Pt4TaMg3 (P4/mmm, No. 123) / DFT (r2SCAN) / ρλ along the worst axis: 14.0 ×10⁻¹⁶ Ω m²
IrBa3 (P6_3/mcm, No. 193) / r2SCAN+rVV10 / ρλ along the worst axis: 39.5 ×10⁻¹⁶ Ω m² / current spin polarisation P: -2 %
Sn3Rh4Ca2Sb (P-4m2, No. 115) / DFT (r2SCAN) / ρλ along the worst axis: 37.9 ×10⁻¹⁶ Ω m²
NiRuGe (Cm) / DFT (r2SCAN) / ρλ along the worst axis: 20.3 ×10⁻¹⁶ Ω m²
CuPd6Mo (P4/mmm, No. 123) / DFT (r2SCAN) / ρλ along the worst axis: 18.6 ×10⁻¹⁶ Ω m²
RuNiCa2Si2 (P-4m2, No. 115) / DFT (r2SCAN) / ρλ along the worst axis: 18.6 ×10⁻¹⁶ Ω m²
Mg3ZnBi (P21/m) / DFT (r2SCAN) / ρλ along the worst axis: 32.1 ×10⁻¹⁶ Ω m²
Ga4Pt7Y3 (C2/m, No. 12) / DFT (r2SCAN) / ρλ along the worst axis: 32.4 ×10⁻¹⁶ Ω m²